| compound | system | method | remark | result |
|---|---|---|---|---|
| HfO2(-111) (monoclinic, hydroxylated, 2.3 terminal OH nm⁻² + 2.3 bridging OH nm⁻²) | O atom (in C4H11O3Si; bonded to H and Si) of the adsorbed product of the step O-Si(OEt)3* + H2O → O-Si(OH)(OEt)2* + EtOH (earlier: Si(OEt)4 binds at O-H and loses OEt as EtOH), θ = 0.76 nm⁻² | PBEsol ΔSCF on r2SCAN+rVV10 geometries | not checked against measurements; the product may have lower forms | O 1s binding energy shift relative to O bonded to 2 H in gas-phase H2O -2.93 eV |
| amorphous-phase In2O3 | O atom (neighbours In at 2.09 Å (which has 4 O), In at 2.22 Å (6 O), In at 2.24 Å (6 O), In at 2.45 Å (6 O)), no defects, quench #7 | r2SCAN ΔSCF | not checked against measurements; a learned potential made the glass | EB(O 1s) − ⟨EB(O 1s, defect-free film)⟩ 0.10 eV |
| Al2O3 on InGaZn4O7 (both amorphous) | O atom (bonded to 1 H at 0.99 Å, 1 Zn at 1.97 Å and 1 In at 2.16 Å; bonded to the added H; 6.3 Å into the amorphous InGaZn4O7 from the interface) at N on O's site with added H (charge +3; spin moment 1 μB; 5.8 Å into the amorphous InGaZn4O7 from the interface) in a stack | PBEsol ΔSCF on HSE06 geometries | atoms' shifts narrowly missed their lab check; one small model of the interface; the mean of any spin-split line; includes a wider rearrangement of the stack; atoms move off their sites | O 1s core-level shift (CLS) referenced to the same atom in the defect-free cell 1.90 eV |
| Al2O3 on InGaZnO4 (both amorphous) | O atom (bonded to 1 Ga at 1.84 Å, 1 Zn at 2.04 Å and 1 In at 2.16 Å; 2.7 Å from the defect's centre; 1.7 Å into the amorphous InGaZnO4 from the interface) at an O vacancy (charge 0; 3.9 Å into the amorphous InGaZnO4 from the interface) in a stack | PBEsol ΔSCF on HSE06 geometries | atoms' shifts narrowly missed their lab check; one small model of the interface; includes a wider rearrangement of the stack | O 1s core-level shift (CLS) referenced to the same atom in the defect-free cell 0.05 eV; initial-state contribution to the O 1s core-level shift relative to the same atom without the defect 0.32 eV; core-hole screening contribution to the O 1s shift with respect to the same atom in the absence of the defect -0.27 eV |
| amorphous ZrO2 on amorphous Al2O3 | O atom (bonded to 3 Zr at 2.01 to 2.19 Å; 2.5 Å from the defect's centre; 0.7 Å into the amorphous ZrO2 from the interface) at an O vacancy (charge 0; 1.9 Å into the amorphous ZrO2 from the interface) in a stack | r2SCAN ΔSCF on HSE06 geometries | atoms' shifts narrowly missed their lab check; one small model of the interface | O 1s binding energy shift relative to the average inside the defect-free amorphous ZrO2 0.00 eV |
| bare hexagonal La2O3(0001) surface | O atom (bonded to C, and to La of the surface; accepting an H bond from O) of intact adsorbed acetylacetone (enol), θ = 0.83 nm⁻² | r2SCAN ΔSCF on r2SCAN+rVV10 geometries | its lab check passed, but had no case like this; the substrate's O line converged slowly; at best metastable, as a reacted form is lower; a little less sure, as it converged slowly | O 1s binding energy shift relative to the substrate peak 2.25 eV; final-state (screening) contribution to the O 1s binding energy shift from the substrate line 1.14 eV |
| amorphous InGaZnO4 with a surface OH density of 6.9 nm⁻² | O atom (in Cl2HOSi; bonded to H and Si; donating an H bond to O) of the adsorbed product of the step O-SiCl3* + H2O → O-SiCl2(OH)* + HCl (earlier: SiCl4 binds at O-H and loses Cl as HCl), θ = 0.86 nm⁻² | PBEsol ΔSCF on r2SCAN+rVV10 geometries | not checked against measurements; one small patch, and a learned potential made the glass; the surface is metastable, as it has a lower form; the product may have lower forms | O 1s binding energy shift relative to O bonded to 2 H in gas-phase H2O -3.13 eV |
| amorphous indium-zinc oxide (2:1 In:Zn) | O atom (neighbours Zn at 1.86 Å (which has 4 O), In at 2.09 Å (5 O), In at 2.09 Å (6 O)), no defects, quench #6 | LAK ΔSCF on r2SCAN geometries | not checked against measurements; a learned potential made the glass | EB(O 1s) − ⟨EB(O 1s, defect-free film)⟩ -0.07 eV |
| a-HfO2 on monolayer WSe2 | O atom (bonded to 2 Hf at 1.97 to 1.98 Å with an angle of 106°; 3.4 Å from the defect's centre; 1.9 Å into the amorphous HfO2 from the interface) at an O vacancy with added F (charge +1; 0.5 Å into the amorphous HfO2 from the interface) in a stack | PBEsol ΔSCF on HSE06+D3(BJ) geometries | atoms' shifts narrowly missed their lab check; one small model of the interface; includes a wider rearrangement of the stack; atoms move off their sites | O 1s core-level shift (CLS) referenced to the same atom in the defect-free cell -0.79 eV; initial-state contribution to the O 1s core-level shift relative to the same atom without the defect -0.68 eV; core-hole screening contribution to the O 1s shift with respect to the same atom in the absence of the defect -0.11 eV |
| HfO2 on In3GaZn2O8 (both amorphous) | O atom (bonded to 1 H at 0.98 Å and 2 Hf at 2.22 to 2.32 Å; bonded to the added H; 5.7 Å into the amorphous HfO2 from the interface) at interstitial H (charge +1; 5.6 Å into the amorphous HfO2 from the interface) in a stack | HSE06 ΔSCF | atoms' shifts narrowly missed their lab check; one small model of the interface | O 1s core-level shift (CLS) referenced to the same atom in the defect-free cell 2.17 eV |
| amorphous oxide with a metal composition of In:Ga:Zn = 3:2:1 | O atom (neighbours Ga at 1.91 Å (which has 3 O), In at 2.20 Å (6 O), In at 2.25 Å (6 O), In at 2.27 Å (6 O); 2.53 Å from the defect) at an O vacancy with one H 2.0 Å away (charge -1; as H on metal; the missing O was bonded to 3 In and 1 Ga; the metals nearest to the vacant site are Ga at 1.8 Å, In at 1.8 Å, In at 2.2 Å, In at 2.4 Å and Ga at 3.8 Å) | LAK ΔSCF on r2SCAN geometries | not checked against measurements; a learned potential made the glass; it may ionize in a larger cell; metals trap two of the electrons, and in HSE06 such forms are almost never as stable as charge +1; without the cell's charged background, about 0.2 eV higher per unit of positive charge | EB(O 1s) − ⟨EB(O 1s, defect-free film)⟩ -0.14 eV |
| zircon-type HfSiO4 | Si_Hf–Si_Hf, charge -2, atom: O with 2 Si at 1.59 to 1.62 Å, 1.6 Å from the defect | HSE06 ΔSCF on r2SCAN geometries | such values missed their lab check | ΔEB(O 1s) relative to the perfect crystal -0.44 eV |
| monoclinic HfO2(010) between TiN(001) electrodes | O atom (bonded to 3 Hf at 1.97 to 2.78 Å; 3.0 Å from the defect's centre; 4.5 Å into the monoclinic HfO2(010) from the electrode's outer plane) at interstitial O (4.1 Å into the monoclinic HfO2(010) from the electrode's outer plane) in a stack | PBEsol ΔSCF on r2SCAN geometries | atoms' shifts narrowly missed their lab check; one small model of the interface; the stack has a lower, rebuilt form; includes a wider rearrangement of the stack; atoms move off their sites; the shift's zero is unsure by a few tenths of an eV | O 1s CLS vs. the average BE 3–5.5 Å from the metal in defect-free m-HfO2(010) -0.65 eV; initial-state O 1s binding-energy shift with respect to the mean peak position 3–5.5 Å from the metal in monoclinic HfO2(010) without the defect -0.53 eV; final-state contribution to the O 1s core-level shift relative to the average line 3 to 5.5 Å from the metal in defect-free monoclinic HfO2(010) -0.12 eV |
| Si4O5N2 on Si(001) | O atom (bonded to 2 Si at 1.61 to 1.63 Å with an angle of 158°; 2.5 Å from the defect's centre; 0.6 Å into the amorphous Si4O5N2 from the interface) at a regular Si-Si bond with added F (charge +1; 0.9 Å into the Si from the interface) in a stack | r2SCAN ΔSCF on HSE06 geometries | atoms' shifts narrowly missed their lab check; one small model of the interface | O 1s core-level shift (CLS) referenced to the same atom in the defect-free cell 0.71 eV |
| HfO2/SiO2/(001) Si heterostructure | O atom (bonded to 2 Si at 1.64 to 1.65 Å with an angle of 144°; 3.6 Å from the defect's centre; 2.4 Å into the amorphous SiO2 from the Si/SiO2 interface at the channel's lower face) at an O vacancy (charge 0; 0.2 Å into the Si from the Si/SiO2 interface at the channel's lower face) in a stack | PBEsol ΔSCF on HSE06 geometries | atoms' shifts narrowly missed their lab check; one small model of the interface | O 1s XPS chemical shift from the mean line inside the amorphous SiO2 on the top face of the channel in the defect-free stack 0.07 eV; initial-state component of the O 1s BE shift with respect to the mean line in the undefected amorphous SiO2 on the channel's upper face 0.21 eV; ΔEFS(O 1s) relative to the mean line in defect-free amorphous SiO2 on the channel's upper face -0.14 eV |
| adsorbate-free (111) surface of CoSi2 with Si/Co/Si as its top three atomic layers | O atom (in C4CoO4; bonded to C, and to Si of the surface) of reacted Co2(CO)8 (split into 2 × C4CoO4 (on Co and Si)), θ = 0.91 nm⁻² | RPBE ΔSCF on r2SCAN+rVV10 geometries | not checked against measurements; other products may be lower | ΔEB(O 1s) + Φ(adsorbate-free surface), relative to the average over 6 O bonded to C in gaseous Co2(CO)8 -2.62 eV |